DFT results

HCHO* decomposition to CH2* + O* over Ru(0001) in the presence of coadsorbed ethylcyclopentadienyl (EtCp) at 1.9 nm⁻², 1.59 nm² cell by rev-vdW-DF2 (remark: this method missed its lab check on clean surfaces' barriers; the clean surface's cell may differ in width) => ETS(covered) − ETS(clean), both relative to the gas phase 0.16 eV
reaction CO2* → CO* + O* on Al/Ni-terminated NiAl(110) precovered with 8.5 CO per nm², 0.94 nm² cell by r2SCAN+rVV10//rev-vdW-DF2 (remark: the same calculation in rev-vdW-DF2 missed its lab check on clean surfaces' barriers; the surface itself rearranges; it binds differently on the clean surface) => ETS(covered) − ETS(clean), both relative to the gas phase 0.81 eV
reaction Rh(cod)(Cp)* → Rh(cyclo[CCHCHCHCH])(cod)* + H* on Rh(111) precovered with 5.1 H per nm², 1.57 nm² cell, cod: 1,5-cyclooctadiene by RPBE//rev-vdW-DF2 (remark: the barrier may be too high, as the path starts above the reactants' lowest state) => ETS(covered) − ETS(clean), both relative to the gas phase 0.07 eV
the reaction CH3OH* → CH3O* + H* on Mo(110) precovered with 2.3 (Cp) per nm², 1.75 nm² cell by RPBE//rev-vdW-DF2 (remark: the barrier may be too high, as the path starts above the reactants' lowest state; the clean surface's cell may differ in width) => ETS(covered) − ETS(clean), both relative to the gas phase 0.43 eV
reaction SiH4* → SiH3* + H* on Ni/Si-terminated NiSi(111) precovered with 1.9 (Cp) per nm², 1.54 nm² cell by rev-vdW-DF2 (remark: this method missed its lab check on clean surfaces' barriers; the surface itself rearranges; the clean surface's cell may differ in width; the clean surface's value is doubtful; it binds differently on the clean surface) => ETS(covered) − ETS(clean), both relative to the gas phase -0.17 eV
the reaction Co(iPr-dad)2* → Co(CH3CH(CH3)NCHCNCH(CH3)CH3)(iPr-dad)* + H* on Co/Si-terminated CoSi(100) precovered with 20.5 Co per nm², 1.56 nm² cell, iPr-dad: 1,4-diisopropyl-1,4-diazabutadiene by rev-vdW-DF2 (remark: this method missed its lab check on clean surfaces' barriers; a structure isn't fully relaxed; it binds differently on the clean surface) => ETS(covered) − ETS(clean), both relative to the gas phase -1.91 eV
the reaction Ir(C2H4)2(Cp)* → Ir(cyclo[CCHCHCHCH])(C2H4)2* + H* on Ir(211) precovered with 5.5 H per nm², 1.82 nm² cell by r2SCAN+rVV10//rev-vdW-DF2 (remark: the same calculation in rev-vdW-DF2 missed its lab check on clean surfaces' barriers; the clean surface's value is doubtful; it binds differently on the clean surface) => ETS(covered) − ETS(clean), both relative to the gas phase 1.37 eV
splitting of surface-bound SiH4 into adsorbed SiH3 and one hydrogen adatom on the silicon-terminated (112) face of tetragonal MoSi2 precovered with 12.1 oxygen atoms per square nanometer, 1.24 nm² cell by RPBE//rev-vdW-DF2 (remark: the layer has a lower arrangement that the search missed; the barrier may be too high, as the path starts above the reactants' lowest state; the surface itself rearranges; the layer rearranges into a higher form than its reference, and a lower one may exist; may include a further rebuilding of the surface; it binds differently on the clean surface) => ETS(covered) − ETS(clean), both relative to the gas phase 0.44 eV
reaction HBr* → Br* + H* on Si-terminated C54-TiSi2(111) precovered with 8.8 Br per nm², 1.36 nm² cell by rev-vdW-DF2 (remark: this method missed its lab check on clean surfaces' barriers; the layer has a lower arrangement that the search missed; the surface itself rearranges; the layer rearranges into a higher form than its reference, and a lower one may exist; the search may have missed a lower arrangement of the layer; may include a further rebuilding of the surface; the layer is metastable; the clean surface's value is doubtful) => ETS(covered) − ETS(clean), both relative to the gas phase 0.90 eV
reaction Cu(acac)2* → Cu(acac)* + acac* on Al-terminated θ-CuAl2(001) precovered with 2.7 C2H5 per nm², 1.83 nm² cell, acac: acetylacetonate by RPBE//rev-vdW-DF2 (remark: the saddle has no imaginary mode on a rigid slab; the surface itself rearranges; the clean surface's value is doubtful; it binds differently on the clean surface) => ETS(covered) − ETS(clean), both relative to the gas phase 0.81 eV
reaction Co(iPr-amd)2* → Co(CH3CH(CH3)NC(CH2)NCH(CH3)CH3)(iPr-amd)* + H* on Si-terminated CoSi2(111) precovered with 5.4 Cl per nm², 1.49 nm² cell, iPr-amd: N,N'-diisopropylacetamidinate by RPBE//rev-vdW-DF2 (remark: the clean surface was searched harder than the layer; may be bound too weakly, as this method favours another spin; it binds differently on the clean surface) => ETS(covered) − ETS(clean), both relative to the gas phase -0.32 eV